First-principles data

| compound | symmetry | case | observed | method | remark | result |
|---|---|---|---|---|---|---|
| orthorhombic FeGaIn | Pmmm, No. 47 | spins ferromagnetic | - | GGA-PBEsol | - | magnetization M 0.10 Bohr magnetons per atom |
| orthorhombic Ti$_3$SiB | Cmcm, No. 63 | at 6 GPa | - | r²SCAN | - | maximum distance from B to its first-shell neighbors 2.190 Å; relative volume change -3.688 % |
| monoclinic Mg$_4$SnTe$_4$Se | Cm, No. 8 | - | - | r²SCAN | - | directional harmonic mean hole mass ⟨1/m$_h$*⟩⁻¹ 1.152 mₑ |
| tetragonal YPd$_2$Sn$_2$ | P4/nmm, No. 129 | - | - | r²SCAN | - | volume 21.6 Å³/atom |
| rhombohedral Hf$_2$FeN | R$\bar{3}$m, No. 166 | - | - | HSE | - | largest single-site spin moment (m$_{max}$) 2.470 μ_B |
| monoclinic C$_4$Se$_6$ | P2$_1$/c, No. 14 | - | - | rVV10 | - | volume 22.3 Å³/atom |
| C2N4O4Se3 | C2/c | on the lattice of C2N4O4S3 | - | r2SCAN+D3(BJ)-ATM | - | directional harmonic mean hole mass ⟨1/m$_h$*⟩⁻¹ 2.872 mₑ |
| tetragonal TiMn$_2$In | P4/mmm, No. 123 | - | - | DFT-LDA | doubtful | DOS near E$_F$ (about ±0.2 eV) 0.561 states/eV per atom; ⟨v$_F$⟩ 2.211 10⁵ m/s; spin polarisation of the electronic states near the Fermi level -58.50 %; largest single-site spin moment (m$_{max}$) 1.834 μ_B |
| chalcopyrite MgGeP$_2$ | - | - | MgGeP2 (sphalerite, F-43m): band gap = 2.0 eV | LAK | - | calculated direct band gap 2.226 eV |
| orthorhombic SrCd$_6$ZnAg$_3$ | Amm2, No. 38 | - | - | HSE | - | DOS near E$_F$ (about ±0.4 eV) 0.358 states/eV per atom |
| monoclinic RhSeSO$_8$ | Cm, No. 8 | - | - | DFT-LDA | - | largest single-site spin moment (m$_{max}$) 0.514 μ_B |
| LiHfPd2 | Fm-3m | - | - | GGA-PBEsol | - | bulk modulus 133 GPa |
| rhombohedral AgAlS$_2$ | R3m, No. 160 | - | AgAlS2 (chalcopyrite, I-42d): band gap = 3.13 eV | HSE | - | calculated energy gap 2.72 eV |
| tetragonal LaPt$_2$Al$_2$ | P4/nmm, No. 129 | - | - | rev-vdW-DF2 | doubtful: it includes the strain energy of another functional's geometry | E$_{form}$ -1.12 eV atom⁻¹ |
| tetragonal Nb$_3$Au$_2$ | I4/mmm, No. 139 | +0.5% biaxial strain in the (001) plane | - | r²SCAN | - | DOS near E$_F$ (about ±0.2 eV) 0.646 states/eV per atom; E(ε) − E(0) 0.694 meV atom⁻¹; mean in-plane stress (negative in compression) 1.415 GPa |
| orthorhombic Ba$_2$ScBiPb$_2$O$_9$ | Cmmm, No. 65 | - | - | SevenNet-0+D3(BJ) (machine-learned potential) | without LO-TO splitting | ω$_{max}$(Γ) 677 1/cm |
| tetragonal Au$_3$Pd | I4/mmm, No. 139 | on the lattice of Au3Cu | - | r²SCAN | - | elastic stiffness coefficient c$_{33}$ 232.6 GPa; elastic stiffness coefficient c$_{44}$ 56.17 GPa; Poisson's ratio (Hill) 0.412; speed of sound (longitudinal, polycrystalline) 3.763 km s⁻¹; polycrystalline transverse sound velocity 1.458 km s⁻¹; θ$_D$ from the mean sound velocity 194.7 K |
| BeCdHgSe3 | Cm | - | - | GGA-PBEsol | - | directional harmonic mean hole mass ⟨1/m$_h$*⟩⁻¹ 0.161 mₑ; arithmetic mean of the Voigt and Reuss shear moduli 21.88 GPa; Young's modulus (Voigt–Reuss–Hill average) 58.35 GPa; Poisson's ratio (Hill) 0.334; speed of sound (longitudinal, polycrystalline) 3.690 km s⁻¹ |
| tetragonal Ti$_3$Mo$_5$ | P4/mmm, No. 123 | +1.2% biaxial strain in the (110) plane | - | PET-OMat-S (machine-learned potential) | - | volume 16.0 Å³/atom |
| orthorhombic SrCaRh$_2$In$_8$ | Pmm2, No. 25 | - | - | r²SCAN | - | DOS near E$_F$ (about ±0.4 eV) 0.264 states/eV per atom |
| trigonal BiGaSeO$_6$ | P312, No. 149 | on the lattice of BiGaTeO6 | - | MS2 | - | electron effective mass 0.40 mₑ |
| tetragonal BaNb$_4$O$_6$ | P4/mmm, No. 123 | - | - | r2SCAN+rVV10 | doubtful: it includes the strain energy of another functional's geometry | E$_{form}$ -2.77 eV atom⁻¹ |
| cubic WMg$_6$ | Fm$\bar{3}$m, No. 225 | - | - | GGA-PBEsol | - | Poisson's ratio (Hill) 0.293; speed of sound (longitudinal, polycrystalline) 5.032 km s⁻¹; polycrystalline transverse sound velocity 2.721 km s⁻¹; θ$_D$ from the mean sound velocity 324.8 K |
| monoclinic C$_{10}$H$_{24}$P$_2$O$_4$ | C2/m, No. 12 | at 2 GPa | - | rVV10 | doubtful | directional harmonic mean hole mass ⟨1/m$_h$*⟩⁻¹ 2.560 mₑ |
| rhombohedral Y$_3$ScO$_6$ | R$\bar{3}$, No. 148 | - | - | TPSSh | - | calculated direct band gap 5.664 eV |
| trigonal In$_2$Se | P$\bar{3}$m1, No. 164 | - | - | GGA-PBEsol | doubtful | ⟨v$_F$⟩ 8.796 10⁵ m/s |
| hexagonal Hf$_6$MnAsP | P$\bar{6}$, No. 174 | spins ferromagnetic | - | optPBE-vdW | doubtful | largest single-site spin moment (m$_{max}$) 0.683 μ_B |
| tetragonal Rb$_4$KNaLi$_2$Te$_4$ | I$\bar{4}$2m, No. 121 | - | - | PET-OMat-S (machine-learned potential) | - | bulk modulus 15 GPa |
| monoclinic Ga$_2$AlBN$_4$ | Pm, No. 6 | - | - | r²SCAN | - | electron effective mass 0.30 mₑ |
| tetragonal Ti$_2$Ru$_2$In | P4/mbm, No. 127 | - | - | r²SCAN | - | reflectivity at 589 nm 56.49 %; optical constant k at λ = 589 nm 3.454; n at 193 nm 0.974; optical constant k at λ = 193 nm 2.360 |
| tetragonal Sc$_6$Ru$_4$FeCo | P4/mmm, No. 123 | +2% uniaxial strain along [100] | - | PBEsol+SOC | - | magnetization M 0.12 Bohr magnetons per atom |
| CsAgAu2Se2 | C2/m | C2/m order with 33% unlike pairs | - | SevenNet-l3i5 (machine-learned potential) | - | total energy with respect to the C2/m configuration with 67% unlike-atom pairs 1.239 meV atom⁻¹ |